Calculations on SrCaN (R3m, No. 160) with optB86b-vdW yield a total magnetic moment per atom of 0.00 μB per atom.